When Y3CuSiSe7 (space group P63) is calculated with DFT-r2SCAN, the average Y Bader charge is 1.98 e, the average Cu Bader charge is 0.27 e, the average Si Bader charge is 2.24 e and the average Se Bader charge is -1.21 e.

When HoOCl (space group P4/nmm) is calculated with DFT-r2SCAN, the average Ho Bader charge is 2.18 e, the average O Bader charge is -1.38 e and the average Cl Bader charge is -0.79 e.

We ran DFT-r2SCAN on Ti10GaSb5 (space group I422, No. 97) and found that its average Ti Bader charge is 0.96 e, its average Ga Bader charge is -1.27 e and its average Sb Bader charge is -1.67 e.

We ran DFT-r2SCAN on CaYAu2In4 (space group Amm2, No. 38) and found that its average Ca Bader charge is 1.39 e, its average Y Bader charge is 1.65 e, its average Au Bader charge is -1.44 e and its average In Bader charge is -0.04 e.

We ran DFT-r2SCAN on MgFe2CoC (space group P4/mmm, No. 123) and found that its average Mg Bader charge is 1.57 e, its average Fe Bader charge is 0.04 e, its average Co Bader charge is -0.13 e and its average C Bader charge is -1.51 e.

We ran DFT-r2SCAN on Zr3TiSn2 (space group Ibam, No. 72) and found that its average Zr Bader charge is 1.04 e, its average Ti Bader charge is 0.68 e and its average Sn Bader charge is -1.89 e.

When CrRe2O8 (space group C2/m, No. 12) is calculated with r2SCAN+U+rVV10, the average Cr Bader charge is 1.80 e, the average Re Bader charge is 2.93 e and the average O Bader charge is -0.96 e.

We ran DFT-r2SCAN on Y3Ni6Zn5 (space group Immm, No. 71) and found that its average Y Bader charge is 1.66 e, its average Ni Bader charge is -0.59 e and its average Zn Bader charge is -0.28 e.

We ran DFT-r2SCAN on Y4Pt3Cu (space group Pm, No. 6) and found that its average Y Bader charge is 1.69 e, its average Pt Bader charge is -1.91 e and its average Cu Bader charge is -1.02 e.

We ran DFT-r2SCAN on Sc3TaMn8 (space group P1, No. 1) and found that its average Sc Bader charge is 1.45 e, its average Ta Bader charge is 0.27 e and its average Mn Bader charge is -0.58 e.

We ran DFT-r2SCAN on Fe2As3P (space group Pm, No. 6) and found that its average Fe Bader charge is 0.32 e, its average As Bader charge is -0.12 e and its average P Bader charge is -0.26 e.

We ran r2SCAN+rVV10 on NaAuBr4 (space group P21/c) and found that its average Na Bader charge is 0.87 e, its average Au Bader charge is 0.53 e and its average Br Bader charge is -0.35 e.

We ran r2SCAN+rVV10 on C17H8AgF3N2O3S (space group P-1, No. 2) and found that its average Ag Bader charge is 0.77 e, its average C Bader charge is 0.22 e, its average O Bader charge is -1.39 e, its average N Bader charge is -1.33 e, its average H Bader charge is 0.10 e and its average S Bader charge is 3.51 e.

When BaFe2Se4 (space group I4/m, No. 87) is calculated with DFT-r2SCAN, the average Ba Bader charge is 1.56 e, the average Fe Bader charge is 0.93 e and the average Se Bader charge is -0.85 e.

We ran r2SCAN+U on CuZn2F6 (space group P4_2/mnm, No. 136) and found that its average Cu Bader charge is 1.47 e, its average Zn Bader charge is 1.53 e and its average F Bader charge is -0.76 e.

When C10H20O2 (space group P2_1, No. 4) is calculated with r2SCAN+rVV10, the average C Bader charge is 0.11 e, the average H Bader charge is 0.06 e and the average O Bader charge is -1.21 e.